Calculated properties

r2SCAN predicts that monoclinic platinum zinc silicide (Pt4ZnSi3) in Pm has a mean Pt Bader volume of 19.9 Å³, a mean Zn Bader volume of 11.0 Å³ and a mean Si Bader volume of 10.0 Å³.

r2SCAN+rVV10 predicts that monoclinic thallium cerium plutonium sulfide (Tl3Ce2PuS6) in C2/m has a total magnetic moment per atom of 0.58 μB per atom.